PET-OMAD-S+D3(BJ) (machine-learned potential) run on LiZrPtGa (space group F-43m) finished: volume = 14.9 Å³/atom
HSE06+D3(BJ) run on W4MoS6Te4 (space group Cm), 2D form, 1 layer finished: theoretical direct band gap = 1.852 eV, hole eff. mass (directional harmonic avg.) = 0.482 m₀
r2SCAN-L run on Al2VO5(001) (space group Cmcm), 14.3 Å film finished: DOS near E_F (about ±0.2 eV) = 0.122 states/eV per atom, spin polarisation of the electronic states near the Fermi level = 100 %, largest single-site spin moment (m_max) = 1.047 Bohr magnetons
r²SCAN run on Pt2ZnGa2 (space group P-3m1), Cu-for-Zn substitution (Cu_Zn), 1 in 6 finished: a-axis lattice constant = 4.231 Å, c-axis lattice parameter = 5.191 Å, average distance from the impurity site to the 6 nearest atoms = 2.601 Å, change in average atomic volume = -0.406 %
r²SCAN run on HfZr3NbN5 (space group I4mm), neutral Nb-on-Hf antisite, 50-atom cell (remark: doubtful: the cells may differ in a second way, such as a distortion that only some of them made, so their differences needn't come from the stated change) finished: average outward displacement of the defect's nearest neighbors = 0.054 Å, displacement d_max of the most displaced host atom = 0.129 Å
r²SCAN run on La2ReO5(100) (space group I4/m), 8.9 Å film finished: ionization potential = 2.95 eV
PBEsol+DMFT run on Ni3Cu4 (space group I4/mmm) finished: long-time d-shell moment in the paramagnet (maximum over sites) = 0.244 Bohr magnetons, largest unscreened (instantaneous) d-shell local moment = 1.002 Bohr magnetons
r2SCAN+SOC run on In2Se(0001) (space group P63/mmc), 11.3 Å film finished: theoretical energy band gap = 0.00 eV
r2SCAN+D3(BJ) run on In3GaAsSb3(11-20) (space group R3m), 6.7 Å film finished: E_vac − E_CBM = 4.45 eV
HSE06 run on Ga2SiTe (space group I-42d) finished: formation energy from the elements = -0.21 eV per atom
r2SCAN-L run on W2SeTe3 (space group Pm), 2D form, 2 layers finished: DOS near E_F (about ±0.2 eV) = 0.175 states/eV per atom
r²SCAN run on VGeO4 (space group I41md) finished: formation energy from the elements = -2.26 eV per atom
HSE06 run on Zr6N5O (space group C2/m) finished: formation energy from the elements = -1.96 eV per atom
PBEsol run on C15 TiCr2, La-for-Ti substitution (La_Ti), 1 in 8 finished: DOS near E_F (about ±0.4 eV) = 0.817 states/eV per atom
r²SCAN run on ZrTiSi2O8 (space group I-4) finished: volume = 9.4 Å³/atom
HSE06 run on Co4AgAl5 (space group P4/mmm), (110) surface, 4.0 Å film finished: WF = 4.52 eV